Computed values

Task: estimate the r²SCAN+rVV10 shifted to the HSE06 gap result for TaK<sub>3</sub>Te<sub>2</sub>S<sub>2</sub> in Fmm2, #42.
Answer: long-wavelength refractive index 2.19, high-frequency dielectric constant 4.80, n at 589 nm 2.41, zero-frequency electronic birefringence Δn(0) 0.153, Δn(589 nm) 0.341 and energy at which direct absorption first reaches 1 per micrometre 2.39 eV

Q: What does r²SCAN give for In<sub>5</sub>Ir<sub>2</sub>Y in Immm, #71?
A: The interband contribution to ε<sub>2</sub> at 0.5 eV is 38, the interband contribution to ε<sub>2</sub> at 0.75 eV is 42, the interband contribution to ε<sub>2</sub> at 1 eV is 37, the interband contribution to ε<sub>2</sub> at 1.25 eV is 30, the interband contribution to ε<sub>2</sub> at 1.5 eV is 19 and the interband contribution to ε<sub>2</sub> at 2 eV is 18.

Q: What does r²SCAN+rVV10 shifted to the HSE06 gap give for PuSm<sub>3</sub>Rb<sub>4</sub>S<sub>8</sub> in R-3m, #166?
A: The long-wavelength refractive index is 2.11, the high-frequency dielectric constant is 4.44, the n at 589 nm is 2.20, the zero-frequency electronic birefringence Δn(0) is 0.123, the Δn(589 nm) is 0.167 and the energy at which direct absorption first reaches 1 per micrometre is 2.67 eV.

Q: What does r²SCAN give for RbK2Tl3I6 in C2/m?
A: The r²SCAN bandgap excluding SOC is 3.44 eV.

Task: estimate the r²SCAN+U result for Ti<sub>4</sub>O<sub>3</sub>F<sub>9</sub> in C2, #5.
Answer: electron density-of-states effective mass 1.9 m₀, 300 K effective density of conduction-band states N<sub>C</sub> 6.4e+19 per cm³, splitting between the lowest CB and the next like-spin CB 0.00 eV, energy separation to the opposite-spin conduction band minimum 0.27 eV, hole effective mass m<sub>h</sub>* 3.4 m₀ and valence band DOS mass 2.6 m₀

Q: What does r²SCAN give for Al<sub>11</sub>PtCa in C2/m, #12?
A: The electric field gradient (EFG) V<sub>zz</sub> at calcium nuclei is -0.83 ×10²¹ V/m², the Ca quadrupolar asymmetry parameter η<sub>Q</sub> is 0.87, the magnitude of C<sub>Q</sub>(Ca) is 0.820 MHz and the highest nuclear quadrupole resonance frequency of calcium is 0.162 MHz.

Task: estimate the r²SCAN result for AlNiSc<sub>2</sub> in P4/mmm, #123.
Answer: interband contribution to ε<sub>2</sub> at 3 eV 14 and interband contribution to ε<sub>2</sub> at 5 eV 9.3

Q: What does HSE06 give for Au<sub>2</sub>GdKSb<sub>2</sub> in P-3m1, #164?
A: The calculated E<sub>gap</sub> is 0.00 eV.

Q: What does r²SCAN give for Y4Co4Al in C2/m?
A: The atomic volume is 19.8 Å³/atom.

Task: estimate the r²SCAN result for Zn<sub>2</sub>Mg<sub>4</sub>La in P4<sub>2</sub>/mnm, #136.
Answer: 400–700 nm absorption cross section per volume of a sphere in water in the small-particle limit 17 μm²/μm³ and 700–1350 nm absorption cross section per volume of a sphere in water in the small-particle limit 3.3 μm²/μm³

Task: estimate the r²SCAN result for InSc<sub>4</sub>GeN<sub>2</sub> in P-6m2, #187.
Answer: optical dielectric constant (real part, 633 nm) -1.3 and Im(ε) at 633 nm 12

Task: estimate the r²SCAN result for Sn<sub>2</sub>Mg<sub>2</sub>La in P4/mmm, #123.
Answer: La 5d partial density of states at the Fermi level per eV per La atom 0.66, La 4f partial density of states at the Fermi level per eV per La atom 0.14, Sn 5s partial density of states at the Fermi level per eV per Sn atom 0.058 and Sn 5p partial density of states at the Fermi level per eV per Sn atom 0.35